First-principles data

According to r2SCAN on r2SCAN+rVV10 geometries, a surface Ru atom (bonded to 6 Al and 4 Ru, and to Cl and Ga of the adsorbate; 0.2 Å above the adsorbate-free surface's top heavy atom) beside reacted GaCl3 (split into ClGa (on Ru) and 2 × Cl (on Al and Ru)) on bare RuAl(110) (coverage 1.00 per nm²) (remark: other products may be lower) has a Bader charge of Ru (ground state) of -1.53 e and a Bader charge of Ru (with the core hole, counting its charge) of -1.40 e.

According to r2SCAN, an In atom (bonded to 5 O; to 6 O without the defect; 2.45 Å from the defect) at an O vacancy (charge 0; the missing O was bonded to 3 In and 1 Ga; nearest metals Ga at 1.6 Å, In at 1.9 Å, In at 2.4 Å, In at 2.5 Å and In at 3.7 Å) in amorphous indium gallium oxide with an atomic In:Ga ratio of 3:1 (remark: not checked against measurements; a learned potential made the glass; with the core hole its sign may differ) has an initial-state In 1s binding-energy shift (relative to its element's mean in the defect-free film) of -0.12 eV and an initial-state In 1s binding-energy shift (relative to the same atom without the defect) of 0.27 eV.

According to a collision-limit estimate on ωB97M(2)//PBE0-D3(BJ), the gas-phase reaction WBr → W + Br (remark: not checked against measurements; a ground state's spin is unsure) has a log10 of an upper bound on the high-pressure rate constant in s⁻¹ (200 °C) of -25.2, a log10 of an upper bound on the high-pressure rate constant in s⁻¹ (300 °C) of -18.3 and a log10 of an upper bound on the high-pressure rate constant in s⁻¹ (400 °C) of -13.5.

According to LDA, tetragonal P42/nmc ZrO₂ with Ti substituting 3.12% of the cations (fully relaxed, single Zr₃₁TiO₆₄ SQS) (remark: the same calculation in r2SCAN+rVV10 missed its lab check) has an energy relative to the polar Pca21 phase of 6.9 meV per formula unit.

At the r2SCAN+rVV10 level, a slab model of the orthorhombic Pca21 ZrO₂ (010) surface (free-standing, 6 cation layers) (c-axis polarization, 2 HCl added to each side of the slab, in-plane cell area 27 Å²) (remark: not checked against measurements) shows a change from the bulk in the spacing between cation layers 1 and 2 (counted from the surface, mean of both faces) of -2.0 %, a change from the bulk in the spacing between cation layers 2 and 3 (counted from the surface, mean of both faces) of 0.1 % and a change from the bulk in the spacing between cation layers 3 and 4 (counted from the surface, mean of both faces) of -0.5 %.

According to PBEsol, tetragonal P42/nmc HfO₂ with Y substituting 6.25% of the cation sites and charge-compensating vacancies on 1.56% of the O sites (epitaxially strained to the (001) plane of the polar phase at -3% biaxial strain, in its own lowest-energy orientation, single Hf₃₀Y₂O₆₃ SQS) (remark: the same calculation in r2SCAN+rVV10 missed its lab check) has a mean static permittivity (at fixed strain) of 41.5, a static permittivity normal to the film (at fixed strain, with its fourfold axis along the film's normal) of 20.1, a lowest principal static permittivity (at fixed strain) of 20.1, a middle principal static permittivity (at fixed strain) of 50.6 and a highest principal static permittivity (at fixed strain) of 53.7.

According to r2SCAN+rVV10, a parallel-stacked PtSe₂ (top)/SnS₂ (bottom) bilayer in the AbC AbC configuration (site letters run upward, cations lowercase and anions uppercase, layers constrained to equal in-plane lattice constants) (remark: not checked against measurements) has an interlayer spacing between the facing atomic planes of 3.031 Å, an electrostatic potential step (vacuum above minus below) of -70.4 mV, an interlayer shear mode of rigid layers of 17.4 cm-1, an interlayer breathing mode of rigid layers of 26.2 cm-1 and an electron transfer from the lower layer to the upper of 1.16 ×10¹² cm⁻².

According to DD-PBE0 on HSE06 geometries, Pd on Si's site in diamond cubic Si (Fd-3m) (charge +1, spin 1/2, about C3v symmetry, nucleus: Si with 4 Si at 2.35 to 2.36 Å, 5.85 Å from the atom with the most spin, mean of 3 alike) has a net spin on the atom (in its Voronoi cell) of 0.012 electrons.

According to r2SCAN+rVV10, a loss peak (mostly the O-H stretch of OH bonded to two Al; the higher in wavenumber of 2 such) in the infrared difference spectrum (after less before, reacting groups only, field normal to the surface, 20 cm-1 line width) of the step O-H* + MoOCl4 → O-MoOCl3* + HCl on hydroxylated α-Al2O3(0001), with 15.3 bridging OH per nm² (1.4 nm² cell) (remark: such values missed their lab check in r2SCAN+rVV10; the product may have lower forms) has a harmonic wavenumber of 3865 cm-1.

At the HSE06 on r2SCAN geometries level, an O atom (bonded to 1 In, 1 Ga and 2 Zn; 3.69 Å from the defect) at an O vacancy holding two H (charge 0; as two H on metals; the missing O was bonded to 2 In and 2 Ga; nearest metals Ga at 1.8 Å, In at 2.1 Å, Ga at 2.4 Å, In at 2.5 Å and In at 3.6 Å) in a-InGaZnO₄ obtained at a quenching rate of 270 K ps⁻¹ (remark: such values missed their lab check; a learned potential made the glass) shows a quadrupole coupling C_Q of ¹⁷O of 2.74 MHz.

At the r2SCAN+rVV10 level, sphalerite-type AlN with Ca and V occupying 33.3% and 16.7% of the cation sublattice, respectively (fully relaxed, single Al₂₄Ca₁₆V₈N₄₈ SQS) shows an effective coordination number of N of 2.9 and a mean bond length of N of 1.894 Å.

At the a collision-limit estimate on ωB97M(2)//PBE0-D3(BJ) level, the gas-phase reaction Al2Cl6 → 2 AlCl3 (remark: not checked against measurements) shows a log10 of an upper bound on the high-pressure rate constant in s⁻¹ (200 °C) of 4.4, a log10 of an upper bound on the high-pressure rate constant in s⁻¹ (300 °C) of 6.8 and a log10 of an upper bound on the high-pressure rate constant in s⁻¹ (400 °C) of 8.6.

According to ωB97M-V//ωB97X-D3(BJ), the gas-phase dissociation Zn(NEtMe)2⁺ → Zn(NEtMe) + NEtMe⁺ (rearranged) (remark: not checked against measurements) has a dissociation energy at 0 K of 1.05 eV.

At the r2SCAN+rVV10 level, one Ne atom in glassy HfSiO₄ (remark: not checked against measurements; a learned potential made the glass) shows a solution energy at the lowest site (from the free gas, negative if bound, median over 5 cells) of -0.16 eV and a solution energy at the lowest site with zero-point energy (from the free gas, negative if bound, median over 5 cells) of -0.15 eV.

At the r2SCAN+rVV10 level, Ga,Ta-codoped polar orthorhombic Hf₀.₅Zr₀.₅O₂ (Pca2₁) with 3.12% Ga and 3.12% Ta on the cation sites (fully relaxed, single Hf₁₅Zr₁₅GaTaO₆₄ SQS) shows a density of 8.280 g/cm³ and an effective polar phonon frequency of 306 cm-1.

According to PBE0-D3(BJ)//ωB97X-D3(BJ), the gas-phase dissociative ionization e⁻ + SiMeI2 → SiMeI + I⁺ + 2 e⁻ (remark: not checked against measurements) has a thermochemical threshold energy at 0 K of 12.53 eV.